DFT results

crystal & space group & theory & formation energy of a 5 nm particle [eV per atom] \\
\hline
Na$_{2}$O$_{13}$Si$_{6}$ & P2$_{1}$/c, No. 14 & r²SCAN & -2.772 \\
Ba$_{5}$Hf$_{2}$O$_{8}$Rb$_{2}$ & I4mm, No. 107 & r2SCAN+rVV10 & -2.718 \\